Computed values

Compound; Symmetry; Case; Functional; Energy per atom referenced to the P-4m2 atomic arrangement [meV atom⁻¹]
ordered HgS0.75Te0.25; P-4m2, No. 115; Pmm2 order; Stillinger-Weber (force field); 0.000
ordered Ga0.5Al0.5P; R3m, No. 160; -; GFN1-xTB (tight binding); 3.857
ordered In0.5Ga0.5Sb; Ima2, No. 46; -; DFT-PBEsol; 3.027
ordered MgS0.5Se0.5; R3m, No. 160; -; DFT-PBE; 2.279